First-principles data

formula & symmetry & case & method & result \\
\hline
GaBP2 & R3m & Sn substituting for P (next to 3 B and 1 Ga), under +1.6% of biaxial strain in the (0001) plane ({111} on the underlying cubic axes), 1 in 14 & PBE & unit-cell parameter a 3.602 Å; lattice constant c 17.91 Å; average distance from the dopant site to its 4 nearest neighbors 2.417 Å; change in average atomic volume 1.526 % \\
InGa2AlP4 & Amm2 & - & SCAN & me* 0.20 mₑ \\